GGA-PBE gives intermetallic TaNbRu₂ (P4/mmm, #123) (biaxially strained by -1.2% in the (001) plane) a cell length a of 3.028 angstrom, a lattice constant c of 6.956 angstrom, a mass density of 12.39 g/cc, an average nearest-neighbor distance of 2.720 angstrom, a shortest Nb–X distance (X in the first shell) of 2.841 angstrom and a longest Nb bond length in the first coordination shell of 3.028 angstrom.